Compound	Case	Theory	Remark	¹⁷O quadrupole coupling constant (C_Q) [MHz]
a-InGaZnO4	O atom (bonded to 1 In and 3 Zn; 3.30 Å from the defect) at interstitial H (charge -1; as a hydroxyl; nearest metals Ga at 2.4 Å, Zn at 2.6 Å, In at 2.8 Å, Ga at 3.1 Å and Zn at 3.3 Å)	HSE06 on r2SCAN geometries	such values missed their lab check; a learned potential made the glass; metals trap two of the electrons, and in HSE06 such forms are almost never as stable as charge +1; includes a lasting rearrangement of the glass	-1.92